Computed values

| formula | space group | method | calculated electronic band gap [eV] |
|---|---|---|---|
| CaI<sub>4</sub>Si | P2<sub>1</sub>/m | HSE | 2.6 |
| In3AsTe3 | Pmm2 | HSE | 0.5 |